r2SCAN meta-GGA predicts that an O atom (bonded to 3 In; 3.36 Å from the defect) at interstitial H (charge -1; as a hydroxyl; nearest metals Ga at 2.3 Å, In at 2.8 Å, In at 2.9 Å, In at 3.2 Å and In at 3.3 Å) in amorphous InGaZnO4 (remark: not checked against measurements; a learned potential made the glass; it may ionize in a larger cell; metals trap two of the electrons, and in HSE06 such forms are almost never as stable as charge +1; without the cell's charged background, about 0.2 eV higher per unit of positive charge; with the core hole its sign may differ) has an initial-state O 1s core-level shift (CLS) from the mean O binding energy in the defect-free film of -0.61 eV and an initial-state oxygen 1s core-electron binding energy minus that of the same atom without the defect of -0.08 eV. r2SCAN meta-GGA predicts that an O atom (bonded to 3 In; 1.50 Å from the defect) at interstitial H (charge +1; as a hydroxyl; nearest metals Zn at 2.2 Å, Zn at 2.4 Å, Zn at 2.5 Å, In at 2.6 Å and In at 2.7 Å) in In-Zn-O in the amorphous phase (In:Zn at. ratio 1:1) (remark: not checked against measurements; a learned potential made the glass; includes a lasting rearrangement of the glass; without the cell's charged background, about 0.2 eV higher per unit of positive charge; with the core hole its sign may differ) has an initial-state O 1s core-level shift (CLS) from the mean O binding energy in the defect-free film of 0.25 eV and an initial-state oxygen 1s core-electron binding energy minus that of the same atom without the defect of 0.10 eV. r2SCAN meta-GGA gives an O atom (bonded to 2 In and 1 Zn; to 2 In and 2 Zn without the defect; 2.41 Å from the defect) at an O vacancy holding two H (charge 0; as two H on metals; the missing O was bonded to 1 In and 3 Zn; nearest metals Zn at 1.8 Å, In at 2.1 Å, Zn at 2.1 Å, Zn at 2.6 Å and Zn at 3.5 Å) in a-InGaZnO (In:Ga:Zn = 1:1:2) (remark: not checked against measurements; a learned potential made the glass; with the core hole its sign may differ) an initial-state O 1s core-level shift (CLS) from the mean O binding energy in the defect-free film of -0.12 eV and an initial-state oxygen 1s core-electron binding energy minus that of the same atom without the defect of 0.06 eV. r2SCAN meta-GGA predicts that an O atom (bonded to 2 Ga and 1 Zn; 3.04 Å from the defect) at an O vacancy holding one H (charge -1; as H on metal; the missing O was bonded to 2 Ga and 2 Zn; nearest metals Ga at 1.5 Å, Ga at 1.6 Å, Zn at 1.9 Å, Zn at 2.4 Å and Zn at 2.9 Å) in Ga-Zn-O in the amorphous phase (Ga:Zn at. ratio 1:1) (remark: not checked against measurements; a learned potential made the glass; metals trap two of the electrons, and in HSE06 such forms are almost never as stable as charge +1; without the cell's charged background, about 0.2 eV higher per unit of positive charge; with the core hole its sign may differ) has an initial-state O 1s core-level shift (CLS) from the mean O binding energy in the defect-free film of 0.09 eV and an initial-state oxygen 1s core-electron binding energy minus that of the same atom without the defect of -0.01 eV. r2SCAN meta-GGA gives an O atom (bonded to 3 Ga; 2.45 Å from the defect) at an O vacancy holding one H (charge +1; as H on metal; the missing O was bonded to 3 Ga; nearest metals Ga at 1.7 Å, Ga at 1.8 Å, Ga at 2.4 Å, Ga at 3.0 Å and Ga at 3.1 Å) in amorphous form of Ga2O3 (remark: not checked against measurements; a learned potential made the glass; includes a lasting rearrangement of the glass; without the cell's charged background, about 0.2 eV higher per unit of positive charge; with the core hole its sign may differ) an initial-state O 1s core-level shift (CLS) from the mean O binding energy in the defect-free film of 0.41 eV and an initial-state oxygen 1s core-electron binding energy minus that of the same atom without the defect of 0.59 eV. r2SCAN meta-GGA predicts that an O atom (bonded to 3 Ga; 3.67 Å from the defect) at an O vacancy holding one H (charge +1; as H on metal; the missing O was bonded to 3 Ga; nearest metals Ga at 2.0 Å, Ga at 2.4 Å, Ga at 2.5 Å, Ga at 3.1 Å and Zn at 3.5 Å) in Ga-Zn-O in the amorphous phase (Ga:Zn at. ratio 5:1) (remark: not checked against measurements; a learned potential made the glass; without the cell's charged background, about 0.2 eV higher per unit of positive charge; with the core hole its sign may differ) has an initial-state O 1s core-level shift (CLS) from the mean O binding energy in the defect-free film of -0.55 eV and an initial-state oxygen 1s core-electron binding energy minus that of the same atom without the defect of -0.12 eV. r2SCAN meta-GGA gives an O atom (bonded to 1 In, 1 Ga and 1 Zn; 2.92 Å from the defect) at interstitial H (charge +1; as a hydroxyl; nearest metals Zn at 2.5 Å, In at 2.5 Å, In at 2.6 Å, Ga at 2.7 Å and In at 3.1 Å) in a-InGaZnO (In:Ga:Zn = 2:1:1) (remark: not checked against measurements; a learned potential made the glass; without the cell's charged background, about 0.2 eV higher per unit of positive charge; with the core hole its sign may differ) an initial-state O 1s core-level shift (CLS) from the mean O binding energy in the defect-free film of 0.11 eV and an initial-state oxygen 1s core-electron binding energy minus that of the same atom without the defect of 0.23 eV. r2SCAN meta-GGA predicts that an O atom (bonded to 3 In and 1 Zn; 3.26 Å from the defect) at interstitial H (charge -1; as a hydroxyl; nearest metals In at 2.4 Å, In at 2.5 Å, Ga at 2.6 Å, Zn at 2.7 Å and Zn at 2.8 Å) in a-InGaZnO (In:Ga:Zn = 3:1:2) (remark: not checked against measurements; a learned potential made the glass; metals trap two of the electrons, and in HSE06 such forms are almost never as stable as charge +1; without the cell's charged background, about 0.2 eV higher per unit of positive charge; with the core hole its sign may differ) has an initial-state O 1s core-level shift (CLS) from the mean O binding energy in the defect-free film of -0.24 eV and an initial-state oxygen 1s core-electron binding energy minus that of the same atom without the defect of -0.15 eV.